{"compound": "InGaZnO4 in the amorphous phase", "system": "O atom (bonded to 2 In and 1 Zn; 2.97 Å from the defect) at an O vacancy (charge 0; the missing O was bonded to 1 Ga and 3 Zn; nearest metals Zn at 1.7 Å, Zn at 1.8 Å, Ga at 1.8 Å, Zn at 2.6 Å and In at 3.4 Å)", "method": "LAK on r2SCAN geometries", "remark": "such values missed their lab check; a learned potential made the glass", "¹⁷O quadrupole coupling C_Q (eQV_zz/h) [MHz]": 5.29}